DFT results

With Boltzmann equation in the hybrid HSE06, we obtain for spinel cadmium indium oxide a share of the lattice thermal conductivity that is tunnelling between modes at 300 K by the Boltzmann equation in HSE06 of 3.07 %, a ratio of the best direction's lattice thermal conductivity to the worst's at 300 K by the Boltzmann equation in HSE06 of 1.00, a lattice thermal conductivity in HSE06 at 300 K in the worst direction of 17.2 W/(m K), a mean width of the phonons, as a share of their frequency, at 300 K by the Boltzmann equation in HSE06 of 1.56 % and a mean lattice thermal conductivity at 300 K by the Boltzmann equation in HSE06 of 17.23 W/(m K).

With r²SCAN, we obtain for Er3CuAl3Ge2 in P-62m, No. 189 a bulk modulus of 94 GPa.

Calculations on Bi2OTe2 in P4/nmm, No. 129 with vdW-DF-cx yield a density of 8.22 g/cm³ and an energy above competing phases of 99 meV/atom.

Calculations on Fe6Ge2B in P-62m, No. 189 with r2SCAN+DMFT at 600 K with a fixed double counting, paramagnetic, from the conductivity under 0.5 eV yield a plasma energy of the conductivity under 0.5 eV by DMFT of 4.16 eV.

With r2SCAN+U, we obtain for Na5Mg3Sb2O10 in P1, No. 1 a bulk modulus of 88 GPa.

Calculations on ZnBeO2 in I-42d, No. 122 with r²SCAN yield a lattice thermal conductivity along a at 300 K by the Boltzmann equation in r2SCAN of 28.30 W/(m K), a lattice thermal conductivity along b at 300 K by the Boltzmann equation in r2SCAN of 28.30 W/(m K), a lattice thermal conductivity along c at 300 K by the Boltzmann equation in r2SCAN of 23.50 W/(m K), a free path beyond which half of the heat is carried at 300 K by the Boltzmann equation in r2SCAN of 156.5 nm, a mean lattice thermal conductivity with one isotope of each element at 300 K by the Boltzmann equation in r2SCAN of 28.25 W/(m K) and a share of the heat-carrying phonons' scattering that is by four-phonon collisions at 300 K by the Boltzmann equation in r2SCAN of 4.1 %.

Calculations on CuHg2Se3 in Imm2, No. 44 with r2SCAN, with independent particles yield a film's extinction coefficient k at 365 nm of 1.24 and a film's refractive index n at 365 nm of 2.20.

With the bands' velocities (r2SCAN, with PBEsol's spin-orbit correction), we obtain for B2 osmium monosilicide a plasma energy in r2SCAN, with any correction for spin-orbit coupling of 4.75 eV.

Calculations on the (11-21) surface of TbPt2Cu3 in P6/mmm with r²SCAN yield a work function of 4.24 eV.

With r²SCAN, we obtain for delta-MoN in P63mc a ratio of the second-greatest to the greatest of the three principal plasma energies of 0.94, a share of sunlight that a flat surface absorbs of 39 %, a transmittance of daylight through a film 200 nm thick of 0.00 %, a plasmonic quality −ε1/ε2 at 555 nm of 0.00, a reflectance at 555 nm of 52 % and a contrast of the reflectance between polarisations at 555 nm of 6 points.

With HSE06, we obtain for Ca2ZnSe2S in Cmc21 a volume of 24.6 Å³ per atom.

With r2SCAN+rVV10, we obtain for Mn2Pd5Sn in Pbam, No. 55 a density of 10.28 g/cm³, an energy above competing phases of 6 meV/atom, a cohesive energy of 4.61 eV/atom and a states at Fermi level of 0.21 per eV per atom.

With r²SCAN, we obtain for Na2GeO3 in Cmc21 a lattice thermal conductivity along a at 300 K by the Boltzmann equation in r2SCAN of 4.31 W/(m K), a lattice thermal conductivity along b at 300 K by the Boltzmann equation in r2SCAN of 4.51 W/(m K), a lattice thermal conductivity along c at 300 K by the Boltzmann equation in r2SCAN of 6.16 W/(m K), a free path beyond which half of the heat is carried at 300 K by the Boltzmann equation in r2SCAN of 24.6 nm, a mean lattice thermal conductivity with one isotope of each element at 300 K by the Boltzmann equation in r2SCAN of 5.02 W/(m K) and a share of the heat-carrying phonons' scattering that is by four-phonon collisions at 300 K by the Boltzmann equation in r2SCAN of 10.0 %.

Calculations on the CaRhAs2 (150) surface in Cmcm, No. 63 with r2SCAN+rVV10 yield a surface energy of 0.99 J/m².

With r²SCAN, we obtain for AcHf2N3 in P-3m1, No. 164 a redness a* less yellowness b* of -50.2.

With r²SCAN, we obtain for Cs2NiCl5 in P4/mmm, No. 123 a bulk modulus of 14 GPa.

Calculations on Pd7Cu in Fm-3m with r²SCAN yield a bulk modulus of 180 GPa.

With r²SCAN, we obtain for Ti11O14 in C2/m a density of 4.98 g/cm³, an energy above competing phases of 62 meV/atom, a cohesive energy of 6.61 eV/atom and a states at Fermi level of 0.34 per eV per atom.

With r2SCANh, we obtain for delafossite copper(I) gallium oxide in R-3m, No. 166 an electronic permittivity of 5.02, a lowest optical vibration at Γ of 133 cm⁻¹ and a highest vibration at Γ, with the longitudinal shift of 772 cm⁻¹.

Calculations on BaGa(BO3)F2 in P-62c, No. 190 with an optimally tuned hybrid (PBE-based) yield a tuned share of exact exchange at short range of 32.9 % and a spread of the Wannier function that it's tuned on of 1.15 Å².

With HSE06, we obtain for Ba2PrInSe5 in Cmc21 (remark: without spin-orbit coupling) a density-of-states mass of the holes in HSE06 of 1.11 mₑ, a density-of-states mass of the electrons in HSE06 of 0.26 mₑ, a complexity factor of the holes in HSE06 of 1.4, a hole mass in HSE06, in the lightest direction of 0.40 mₑ, a hole mass in HSE06, in the heaviest direction of 2.43 mₑ and a least vertical distance from the holes' band to the next, near its edge, in HSE06 of 0.00 eV.

Calculations on the MgCdZn2Se4 (001) surface in I-42m, No. 121 with r2SCAN+rVV10 yield a surface energy of 0.64 J/m².

With r²SCAN, we obtain for LiNiCu3 in Cmcm, No. 63 a ratio of the second-greatest to the greatest of the three principal plasma energies of 0.98, a share of sunlight that a flat surface absorbs of 30 %, a transmittance of daylight through a film 200 nm thick of 0.00 %, a plasmonic quality −ε1/ε2 at 555 nm of 0.70, a reflectance at 555 nm of 66 % and a contrast of the reflectance between polarisations at 555 nm of 2 points.

With HSE06, we obtain for Cs2InBr5 in Pnma, No. 62 a calculated least direct gap of 3.08 eV and a calculated band gap with spin-orbit coupling of 3.00 eV.